First-principles data

M-phase (P21/c) ZrO2 (110) film with 6 layers of metal ions and vacuum on both sides, clean surface | HSE06 on r²SCAN+rVV10 geometries (remark: not checked against measurements; the k-mesh can miss a band edge) | electron affinity (from the bulk band edge, mean of both faces) 1.50 eV
M-phase (P21/c) Hf0.5Zr0.5O2 (011) film with 8 layers of metal ions and vacuum on both sides, clean slab, biaxial strain ε = +3%, Hf planes alternating with Zr planes | HSE06 on r²SCAN+rVV10 geometries (remark: not checked against measurements; the k-mesh can miss a band edge) | electron affinity (from the bulk band edge, face with the higher vacuum level) 1.60 eV | electron affinity (from the bulk band edge, face with the lower vacuum level) 1.54 eV
M-phase (P21/c) HfO2 (110) film with 8 layers of metal ions and vacuum on both sides, 1x2 slab supercell without adsorbates | r²SCAN+rVV10 (remark: not checked against measurements; the k-mesh can miss a band edge) | electron affinity (from the bulk band edge, mean of both faces) 1.64 eV
a free-standing (001) film of 6 cation layers cut from brookite (Pbca) TiO2, indexed on a 9.2 × 5.4 × 5.1 Å cell, with 7 H2O taken up on each face per 50 Å² cell | r²SCAN+rVV10 (remark: not checked against measurements; some molecules are loosely bound and turn easily; sensitive to the arrangement of H; the k-mesh can miss a band edge) | electron affinity (from the bulk band edge, mean of both faces) 4.13 eV